Calculated properties

B$_2$SO$_6$(112) surface (#121)
functional: r²SCAN+rVV10
γ$_{surf}$: 0.19 J/m^2

VNi$_{12}$CuZn$_2$(221) surface (#123)
functional: r2SCAN
r2SCAN-calculated energy of nondissociative adsorption of N$_2$: -0.64 eV

NiCu$_2$Be$_2$(310) surface (#127), non-spin-polarized
functional: r2SCAN
vacuum work function: 4.90 eV

CaInTe$_2$ (#123)
functional: r²SCAN+rVV10
net spin moment: 0.00 Bohr magnetons per atom

Be$_{27}$PoS$_{26}$ (#216)
functional: r2SCAN
r2SCAN high-frequency relative permittivity: 5.09

CoVO$_4$(010) surface (#9)
functional: r²SCAN+U
H adsorption energy at an anion site: -1.60 eV

Mo$_4$Al$_3$B$_4$ (#71)
functional: r2SCAN
bulk modulus: 227 GPa

B27 TiSi(210) surface
functional: RPBE
DFT-RPBE adsorption energy E$_{ads}$ of C: 2.69 eV

Tb5Ag2Sb (I4/mcm), (114) surface
functional: r²SCAN+rVV10
γ$_{surf}$: 1.22 J/m^2

Lu$_{12}$Zr$_{11}$PO$_{41}$N(30$\bar{1}$) surface (#8)
functional: r2SCAN
remark: may be polar
γ$_{surf}$: 1.26 J/m^2

La$_2$Ta$_2$O$_7$Cl$_2$ (#12)
functional: HSE06
theoretical E$_g$^dir: 4.27 eV

CuGaSi$_2$O$_6$ (#15)
functional: HSE06
theoretical E$_g$^dir: 2.93 eV
theoretical band-gap energy (incl. SOC): 2.88 eV

AgPH$_2$S (#14)
functional: HSE06
theoretical E$_g$^dir: 3.21 eV

KNi2AlO6 (Cmcm)
functional: r²SCAN+U
theoretical E$_g$^dir: 2.20 eV

BaCuGa (C2/m)
functional: r2SCAN
average volume per atom: 26.8 Å³/atom

KTb2I7 (C2/m)
functional: r²SCAN+rVV10
remark: 4f moments left out
net spin moment: 0.00 Bohr magnetons per atom